At the r2SCAN+U level, SrFeTe2O6 (C2/c) shows a Sr-site Vzz of 10.1 ×10²¹ V/m², an asymmetry parameter of the electric field gradient at Sr of 0.46, an unsigned quadrupole coupling constant (QCC) of Sr of 74.4 MHz, a frequency of the uppermost Sr NQR line of 12.2 MHz, a Fe-site Vzz of 14.8 ×10²¹ V/m² and an asymmetry parameter of the electric field gradient at Fe of 0.23.
According to r²SCAN, TmRu2 (P63/mmc) has a modulus of elasticity in shear of 43.9 GPa, a Young's modulus of 122 GPa, a Poisson's ratio ν of 0.39, a crystal density of 12 g/cm³, a bulk modulus (K) of 186 GPa and a universal anisotropy index A^U of 0.15.
At the r2SCAN+rVV10 level, TlHCl2 (I4/mcm) shows a mean atomic volume of 24 Å^3/atom.
At the r²SCAN level, Rb2LiBO3 (C2) shows a formation energy from the elements of -2.2 eV atom⁻¹.
According to r2SCAN+rVV10, ScCa4Te5 (I4/mmm) has a modulus of elasticity in shear of 29.6 GPa, a Young's modulus of 73.0 GPa, a Poisson's ratio ν of 0.23, a crystal density of 4.62 g/cm³, a bulk modulus (K) of 45.6 GPa and a universal anisotropy index A^U of 0.83.
At the r²SCAN level, Sr2AuSi (P21/m) shows a Sr 4d PDOS at EF (states/eV/Sr atom) of 0.50, an Au 5d PDOS at EF (states/eV/Au atom) of 0.064 and a Si 3p PDOS at EF (states/eV/Si atom) of 0.55.
At the r2SCAN+rVV10 level, InKFr2Sb2 (Ibam) shows an average partial charge on francium by Bader partitioning of 0.69 e, an average partial charge on potassium by Bader partitioning of 0.72 e, an average partial charge on indium by Bader partitioning of 0.40 e and an average partial charge on antimony by Bader partitioning of -1.25 e.
At the r2SCAN+rVV10 level, C20H20I2N8 (P-1) shows an average QTAIM atomic volume of C of 10.2 Å3, an average QTAIM atomic volume of H of 5.9 Å3, an average QTAIM atomic volume of N of 15.7 Å3 and an average QTAIM atomic volume of I of 41.4 Å3.
At the r²SCAN level, TiSc (Pbcm) shows a Sc-site Vzz of -2.10 ×10²¹ V/m², an asymmetry parameter of the electric field gradient at Sc of 0.40, an unsigned quadrupole coupling constant (QCC) of Sc of 11.2 MHz, a frequency of the uppermost Sc NQR line of 2.35 MHz, a Ti-site Vzz of 3.22 ×10²¹ V/m² and an asymmetry parameter of the electric field gradient at Ti of 0.31.
According to r2SCAN+U, Sr2MnP3O11 (P2_1/c) has a 11 component of the elastic stiffness tensor in Voigt notation of 149 GPa, a 12 component of the elastic stiffness tensor in Voigt notation of 43.2 GPa, a 13 component of the elastic stiffness tensor in Voigt notation of 34.8 GPa, a 22 component of the elastic stiffness tensor in Voigt notation of 121 GPa, a 23 component of the elastic stiffness tensor in Voigt notation of 23.2 GPa and a 33 component of the elastic stiffness tensor in Voigt notation of 150 GPa.
At the r²SCAN level, AlHo2 (Pnma) shows a plasma frequency of 2.53 eV, a vF,rms of 2.97 ×10⁵ m/s, a product of resistivity and mean free path of 23.8 ×10⁻¹⁶ Ω m², a minimum unscreened plasma frequency of 2.20 eV, a largest principal plasma frequency of 2.80 eV and a resistivity–mean free path product along the best axis of 20.4 ×10⁻¹⁶ Ω m².
At the r²SCAN level, PdGeTeO6 (P-31c) shows a number of 5s electrons per tellurium atom in filled states of 0.8, a barycentre of the filled part of the Te 5s band referenced to the valence band edge Ev of -10.45 eV, a number of 5p electrons per tellurium atom in filled states of 1.3, a barycentre of the filled part of the Te 5p band referenced to the valence band edge Ev of -6.18 eV, a number of 2p electrons per oxygen atom in filled states of 5.0 and a barycentre of the filled part of the O 2p band referenced to the valence band edge Ev of -3.53 eV.